monoclinic ZrHfO (P21/c, no. 14), Ti substitutional on Zr (Ti_Zr), on 1 of 8 sublattice sites | r2SCAN | density of states within about 0.4 eV of the Fermi level 0.365 states/eV per atom
tetragonal CaSr4O5 (I4/m, no. 87), (001) facet, thickness t = 10.1 Å | LDA | calculated smallest direct gap 2.620 eV
orthorhombic Rh3Mg2Si (Cmmm, no. 65) | r2SCAN | energy of formation -0.8 eV/atom
orthorhombic SiGe (Fmmm, no. 69), (110) facet, 12.7 Å slab, dangling bonds saturated with H | LDA | calculated band gap 0.5 eV; vs lab value: Si0.5Ge0.5 (alloy, amorphous): optical gap 1.43 eV (film, hydrogenated a-Si,Ge:H, about 50 at.% Ge, magnetron sputtered, Tauc plot)